{"formula": "cobalt tin oxide (CoSnO4)", "sg": "#2", "xc": "r²SCAN+U+rVV10", "density [g/cm³]": 6.50, "energy above competing phases [meV/atom]": 122}
{"formula": "LiPt2Ga", "sg": "Fm-3m", "xc": "DFT-r2SCAN", "density [g/cm³]": 14.35, "cohesive energy [eV/atom]": 4.70, "states at Fermi level [per eV per atom]": 0.512}
{"formula": "Cr2Ge", "sg": "P4/nmm", "xc": "DFT-r2SCAN", "density [g/cm³]": 6.47, "energy above competing phases [meV/atom]": -5, "cohesive energy [eV/atom]": 3.63, "states at Fermi level [per eV per atom]": 0.32}
{"formula": "Ba2TiSiP4", "sg": "Fddd", "xc": "DFT-r2SCAN", "density [g/cm³]": 3.74, "energy above competing phases [meV/atom]": 84, "cohesive energy [eV/atom]": 4.38}
{"formula": "indium silicide (In5Si2)", "sg": "#164", "xc": "DFT-r2SCAN", "density [g/cm³]": 5.72, "cohesive energy [eV/atom]": 2.98, "states at Fermi level [per eV per atom]": 0.25}
{"formula": "chromium ruthenium antimonide (Cr2RuSb6)", "sg": "#14", "xc": "r²SCAN+rVV10", "density [g/cm³]": 7.75, "energy above competing phases [meV/atom]": 18, "cohesive energy [eV/atom]": 3.59}
{"formula": "AgNaO2Sb2Th2", "sg": "#115", "xc": "DFT-r2SCAN", "density [g/cm³]": 8.48, "energy above competing phases [meV/atom]": 57, "cohesive energy [eV/atom]": 5.28}
{"formula": "bismuth scandium selenide (BiScSe3)", "sg": "#11", "xc": "r²SCAN+rVV10", "density [g/cm³]": 6.08, "energy above competing phases [meV/atom]": 38, "cohesive energy [eV/atom]": 4.14}